Computed values

With r²SCAN+rVV10, we obtain for glassy Sb55Te35Se10 (remark: a learned potential made the glass) a constant-volume specific heat (harmonic approximation, 500 K) of 0.207 J g⁻¹ K⁻¹ and a constant-volume specific heat (harmonic approximation, 600 K) of 0.207 J g⁻¹ K⁻¹.

Calculations on glassy 61B2O3–30BaO–9Al2O3 (mol%) with r²SCAN+rVV10 (remark: a learned potential made the glass) yield a constant-volume specific heat (harmonic approximation, 100 K) of 0.258 J g⁻¹ K⁻¹, a constant-volume specific heat (harmonic approximation, 150 K) of 0.360 J g⁻¹ K⁻¹, a constant-volume specific heat (harmonic approximation, 200 K) of 0.448 J g⁻¹ K⁻¹, a constant-volume specific heat (harmonic approximation, 250 K) of 0.526 J g⁻¹ K⁻¹, a constant-volume specific heat (harmonic approximation, 300 K) of 0.594 J g⁻¹ K⁻¹ and a constant-volume specific heat (harmonic approximation, 400 K) of 0.704 J g⁻¹ K⁻¹.

With r²SCAN+rVV10, we obtain for glassy 73ZrO2-19HfO2-8SiO2 (mol%) (remark: a learned potential made the glass) a constant-volume specific heat (harmonic approximation, 500 K) of 0.492 J g⁻¹ K⁻¹ and a constant-volume specific heat (harmonic approximation, 600 K) of 0.509 J g⁻¹ K⁻¹.

With r²SCAN+rVV10, we obtain for glassy 72.2TiO2-15.5SiO2-9.3GeO2-3.1La2O3 (mol%) (remark: a learned potential made the glass) a constant-volume specific heat (harmonic approximation, 100 K) of 0.231 J g⁻¹ K⁻¹, a constant-volume specific heat (harmonic approximation, 150 K) of 0.366 J g⁻¹ K⁻¹, a constant-volume specific heat (harmonic approximation, 200 K) of 0.474 J g⁻¹ K⁻¹, a constant-volume specific heat (harmonic approximation, 250 K) of 0.558 J g⁻¹ K⁻¹, a constant-volume specific heat (harmonic approximation, 300 K) of 0.622 J g⁻¹ K⁻¹ and a constant-volume specific heat (harmonic approximation, 400 K) of 0.707 J g⁻¹ K⁻¹.

With r2SCAN, we obtain for glassy Ni54N27Zr19 (remark: a learned potential made the glass; the alloy has partly unmixed) a constant-volume specific heat (harmonic approximation, 100 K) of 0.215 J g⁻¹ K⁻¹, a constant-volume specific heat (harmonic approximation, 150 K) of 0.295 J g⁻¹ K⁻¹, a constant-volume specific heat (harmonic approximation, 200 K) of 0.345 J g⁻¹ K⁻¹, a constant-volume specific heat (harmonic approximation, 250 K) of 0.379 J g⁻¹ K⁻¹, a constant-volume specific heat (harmonic approximation, 300 K) of 0.401 J g⁻¹ K⁻¹ and a constant-volume specific heat (harmonic approximation, 400 K) of 0.428 J g⁻¹ K⁻¹.

Calculations on glassy Sb8Se92 with r²SCAN+rVV10 (remark: a learned potential made the glass) yield a constant-volume specific heat (harmonic approximation, 100 K) of 0.224 J g⁻¹ K⁻¹, a constant-volume specific heat (harmonic approximation, 150 K) of 0.259 J g⁻¹ K⁻¹, a constant-volume specific heat (harmonic approximation, 200 K) of 0.276 J g⁻¹ K⁻¹, a constant-volume specific heat (harmonic approximation, 250 K) of 0.285 J g⁻¹ K⁻¹, a constant-volume specific heat (harmonic approximation, 300 K) of 0.290 J g⁻¹ K⁻¹ and a constant-volume specific heat (harmonic approximation, 400 K) of 0.295 J g⁻¹ K⁻¹.

Calculations on glassy 75.5Ta2O5-13.2Y2O3-11.3ZrO2 (mol%) with r²SCAN+rVV10 (remark: a learned potential made the glass) yield a constant-volume specific heat (harmonic approximation, 500 K) of 0.366 J g⁻¹ K⁻¹ and a constant-volume specific heat (harmonic approximation, 600 K) of 0.379 J g⁻¹ K⁻¹.

With r²SCAN+rVV10, we obtain for amorphous Al40Si30Y30 oxide (remark: a learned potential made the glass) a constant-volume specific heat (harmonic approximation, 100 K) of 0.221 J g⁻¹ K⁻¹, a constant-volume specific heat (harmonic approximation, 150 K) of 0.351 J g⁻¹ K⁻¹, a constant-volume specific heat (harmonic approximation, 200 K) of 0.457 J g⁻¹ K⁻¹, a constant-volume specific heat (harmonic approximation, 250 K) of 0.542 J g⁻¹ K⁻¹, a constant-volume specific heat (harmonic approximation, 300 K) of 0.610 J g⁻¹ K⁻¹ and a constant-volume specific heat (harmonic approximation, 400 K) of 0.705 J g⁻¹ K⁻¹.

Calculations on glassy Al0.54La0.46O1.206N0.196 with r²SCAN+rVV10 (remark: a learned potential made the glass) yield a constant-volume specific heat (harmonic approximation, 500 K) of 0.523 J g⁻¹ K⁻¹ and a constant-volume specific heat (harmonic approximation, 600 K) of 0.543 J g⁻¹ K⁻¹.

Calculations on amorphous Fe39Co31B20Al10 with r2SCAN (remark: a learned potential made the glass) yield a constant-volume specific heat (harmonic approximation, 500 K) of 0.524 J g⁻¹ K⁻¹ and a constant-volume specific heat (harmonic approximation, 600 K) of 0.534 J g⁻¹ K⁻¹.

Calculations on glassy Si42N32H26 (ρ = 2.024 g/cm³) with r²SCAN+rVV10 (remark: a learned potential made the glass) yield a constant-volume specific heat (harmonic approximation, 100 K) of 0.246 J g⁻¹ K⁻¹, a constant-volume specific heat (harmonic approximation, 150 K) of 0.415 J g⁻¹ K⁻¹, a constant-volume specific heat (harmonic approximation, 200 K) of 0.569 J g⁻¹ K⁻¹, a constant-volume specific heat (harmonic approximation, 250 K) of 0.703 J g⁻¹ K⁻¹, a constant-volume specific heat (harmonic approximation, 300 K) of 0.816 J g⁻¹ K⁻¹ and a constant-volume specific heat (harmonic approximation, 400 K) of 0.986 J g⁻¹ K⁻¹.

Calculations on glassy 79HfO2-21TiO2 (mol%) with r²SCAN+rVV10 (remark: a learned potential made the glass) yield a constant-volume specific heat (harmonic approximation, 100 K) of 0.125 J g⁻¹ K⁻¹, a constant-volume specific heat (harmonic approximation, 150 K) of 0.189 J g⁻¹ K⁻¹, a constant-volume specific heat (harmonic approximation, 200 K) of 0.240 J g⁻¹ K⁻¹, a constant-volume specific heat (harmonic approximation, 250 K) of 0.279 J g⁻¹ K⁻¹, a constant-volume specific heat (harmonic approximation, 300 K) of 0.307 J g⁻¹ K⁻¹ and a constant-volume specific heat (harmonic approximation, 400 K) of 0.343 J g⁻¹ K⁻¹.

With r²SCAN+rVV10, we obtain for amorphous C64Si17H14N5 at 2.744 g/cm³ (remark: a learned potential made the glass; the glass is under strong stress) a constant-volume specific heat (harmonic approximation, 500 K) of 1.18 J g⁻¹ K⁻¹ and a constant-volume specific heat (harmonic approximation, 600 K) of 1.32 J g⁻¹ K⁻¹.

Calculations on glassy Si18B49C6N27 (ρ = 2.467 g/cm³) with r²SCAN+rVV10 (remark: a learned potential made the glass) yield a constant-volume specific heat (harmonic approximation, 100 K) of 0.186 J g⁻¹ K⁻¹, a constant-volume specific heat (harmonic approximation, 150 K) of 0.372 J g⁻¹ K⁻¹, a constant-volume specific heat (harmonic approximation, 200 K) of 0.557 J g⁻¹ K⁻¹, a constant-volume specific heat (harmonic approximation, 250 K) of 0.726 J g⁻¹ K⁻¹, a constant-volume specific heat (harmonic approximation, 300 K) of 0.871 J g⁻¹ K⁻¹ and a constant-volume specific heat (harmonic approximation, 400 K) of 1.10 J g⁻¹ K⁻¹.

Calculations on amorphous P8Se92 with r²SCAN+rVV10 (remark: a learned potential made the glass) yield a constant-volume specific heat (harmonic approximation, 500 K) of 0.325 J g⁻¹ K⁻¹ and a constant-volume specific heat (harmonic approximation, 600 K) of 0.327 J g⁻¹ K⁻¹.

With r²SCAN+rVV10, we obtain for glassy 40HfO2-15.5La2O3-31SrO-13.5Al2O3 (mol%) (remark: a learned potential made the glass) a constant-volume specific heat (harmonic approximation, 500 K) of 0.407 J g⁻¹ K⁻¹ and a constant-volume specific heat (harmonic approximation, 600 K) of 0.420 J g⁻¹ K⁻¹.

With r²SCAN+rVV10, we obtain for glassy Sb39Se28S19Te14 (remark: a learned potential made the glass) a constant-volume specific heat (harmonic approximation, 500 K) of 0.262 J g⁻¹ K⁻¹ and a constant-volume specific heat (harmonic approximation, 600 K) of 0.264 J g⁻¹ K⁻¹.

With r²SCAN+rVV10, we obtain for glassy 57Al2O3-43Bi2O3 (mol%) (remark: a learned potential made the glass) a constant-volume specific heat (harmonic approximation, 500 K) of 0.423 J g⁻¹ K⁻¹ and a constant-volume specific heat (harmonic approximation, 600 K) of 0.439 J g⁻¹ K⁻¹.

Calculations on glassy Si36C64 (ρ = 2.861 g/cm³) with r²SCAN+rVV10 (remark: a learned potential made the glass) yield a constant-volume specific heat (harmonic approximation, 100 K) of 0.150 J g⁻¹ K⁻¹, a constant-volume specific heat (harmonic approximation, 150 K) of 0.312 J g⁻¹ K⁻¹, a constant-volume specific heat (harmonic approximation, 200 K) of 0.472 J g⁻¹ K⁻¹, a constant-volume specific heat (harmonic approximation, 250 K) of 0.616 J g⁻¹ K⁻¹, a constant-volume specific heat (harmonic approximation, 300 K) of 0.738 J g⁻¹ K⁻¹ and a constant-volume specific heat (harmonic approximation, 400 K) of 0.924 J g⁻¹ K⁻¹.

With r²SCAN+rVV10, we obtain for glassy Ge42S38Te20 (remark: a learned potential made the glass) a constant-volume specific heat (harmonic approximation, 100 K) of 0.228 J g⁻¹ K⁻¹, a constant-volume specific heat (harmonic approximation, 150 K) of 0.281 J g⁻¹ K⁻¹, a constant-volume specific heat (harmonic approximation, 200 K) of 0.310 J g⁻¹ K⁻¹, a constant-volume specific heat (harmonic approximation, 250 K) of 0.327 J g⁻¹ K⁻¹, a constant-volume specific heat (harmonic approximation, 300 K) of 0.338 J g⁻¹ K⁻¹ and a constant-volume specific heat (harmonic approximation, 400 K) of 0.349 J g⁻¹ K⁻¹.

With r²SCAN+rVV10, we obtain for glassy C81H19 (ρ = 2.482 g/cm³) (remark: a learned potential made the glass) a constant-volume specific heat (harmonic approximation, 500 K) of 1.37 J g⁻¹ K⁻¹ and a constant-volume specific heat (harmonic approximation, 600 K) of 1.58 J g⁻¹ K⁻¹.

With r²SCAN+rVV10, we obtain for glassy Si25Sb15Se60 (remark: a learned potential made the glass) a constant-volume specific heat (harmonic approximation, 100 K) of 0.210 J g⁻¹ K⁻¹, a constant-volume specific heat (harmonic approximation, 150 K) of 0.256 J g⁻¹ K⁻¹, a constant-volume specific heat (harmonic approximation, 200 K) of 0.283 J g⁻¹ K⁻¹, a constant-volume specific heat (harmonic approximation, 250 K) of 0.301 J g⁻¹ K⁻¹, a constant-volume specific heat (harmonic approximation, 300 K) of 0.312 J g⁻¹ K⁻¹ and a constant-volume specific heat (harmonic approximation, 400 K) of 0.324 J g⁻¹ K⁻¹.

Calculations on amorphous Al78Ta14Zr8 oxide with r²SCAN+rVV10 (remark: a learned potential made the glass) yield a constant-volume specific heat (harmonic approximation, 100 K) of 0.176 J g⁻¹ K⁻¹, a constant-volume specific heat (harmonic approximation, 150 K) of 0.297 J g⁻¹ K⁻¹, a constant-volume specific heat (harmonic approximation, 200 K) of 0.402 J g⁻¹ K⁻¹, a constant-volume specific heat (harmonic approximation, 250 K) of 0.487 J g⁻¹ K⁻¹, a constant-volume specific heat (harmonic approximation, 300 K) of 0.554 J g⁻¹ K⁻¹ and a constant-volume specific heat (harmonic approximation, 400 K) of 0.646 J g⁻¹ K⁻¹.

Calculations on glassy 70HfO2-30TeO2 (mol%) with r²SCAN+rVV10 (remark: a learned potential made the glass) yield a constant-volume specific heat (harmonic approximation, 500 K) of 0.344 J g⁻¹ K⁻¹ and a constant-volume specific heat (harmonic approximation, 600 K) of 0.355 J g⁻¹ K⁻¹.

Calculations on glassy Sb32S68 with r²SCAN+rVV10 (remark: a learned potential made the glass) yield a constant-volume specific heat (harmonic approximation, 100 K) of 0.247 J g⁻¹ K⁻¹, a constant-volume specific heat (harmonic approximation, 150 K) of 0.309 J g⁻¹ K⁻¹, a constant-volume specific heat (harmonic approximation, 200 K) of 0.344 J g⁻¹ K⁻¹, a constant-volume specific heat (harmonic approximation, 250 K) of 0.364 J g⁻¹ K⁻¹, a constant-volume specific heat (harmonic approximation, 300 K) of 0.377 J g⁻¹ K⁻¹ and a constant-volume specific heat (harmonic approximation, 400 K) of 0.391 J g⁻¹ K⁻¹.

Calculations on glassy 76SnO2-13ZnO-11GeO2 (mol%) with r²SCAN+rVV10 (remark: a learned potential made the glass) yield a constant-volume specific heat (harmonic approximation, 500 K) of 0.466 J g⁻¹ K⁻¹ and a constant-volume specific heat (harmonic approximation, 600 K) of 0.482 J g⁻¹ K⁻¹.

With r²SCAN+rVV10, we obtain for amorphous Ge31Te50Se19 (remark: a learned potential made the glass) a constant-volume specific heat (harmonic approximation, 500 K) of 0.243 J g⁻¹ K⁻¹ and a constant-volume specific heat (harmonic approximation, 600 K) of 0.244 J g⁻¹ K⁻¹.

With r²SCAN+rVV10, we obtain for glassy 52HfO2-26TiO2-22ZrO2 (mol%) (remark: a learned potential made the glass) a constant-volume specific heat (harmonic approximation, 500 K) of 0.423 J g⁻¹ K⁻¹ and a constant-volume specific heat (harmonic approximation, 600 K) of 0.437 J g⁻¹ K⁻¹.

Calculations on glassy 60.1HfO2-21Ta2O5-18.9Lu2O3 (mol%) with r²SCAN+rVV10 (remark: a learned potential made the glass) yield a constant-volume specific heat (harmonic approximation, 100 K) of 0.121 J g⁻¹ K⁻¹, a constant-volume specific heat (harmonic approximation, 150 K) of 0.175 J g⁻¹ K⁻¹, a constant-volume specific heat (harmonic approximation, 200 K) of 0.217 J g⁻¹ K⁻¹, a constant-volume specific heat (harmonic approximation, 250 K) of 0.248 J g⁻¹ K⁻¹, a constant-volume specific heat (harmonic approximation, 300 K) of 0.272 J g⁻¹ K⁻¹ and a constant-volume specific heat (harmonic approximation, 400 K) of 0.302 J g⁻¹ K⁻¹.

Calculations on glassy 42.9In2O3-37.1GeO2-20SnO2 (mol%) with r²SCAN+rVV10 (remark: a learned potential made the glass) yield a constant-volume specific heat (harmonic approximation, 500 K) of 0.457 J g⁻¹ K⁻¹ and a constant-volume specific heat (harmonic approximation, 600 K) of 0.472 J g⁻¹ K⁻¹.

Calculations on glassy 54.1TiO2-37.8ZrO2-8.1Ta2O5 (mol%) with r²SCAN+rVV10 (remark: a learned potential made the glass) yield a constant-volume specific heat (harmonic approximation, 500 K) of 0.581 J g⁻¹ K⁻¹ and a constant-volume specific heat (harmonic approximation, 600 K) of 0.602 J g⁻¹ K⁻¹.

Calculations on glassy 37.3ZnO-18Ga2O3-15.3In2O3-29.3SnO2 (mol%) with r²SCAN+rVV10 (remark: a learned potential made the glass) yield a constant-volume specific heat (harmonic approximation, 500 K) of 0.490 J g⁻¹ K⁻¹ and a constant-volume specific heat (harmonic approximation, 600 K) of 0.505 J g⁻¹ K⁻¹.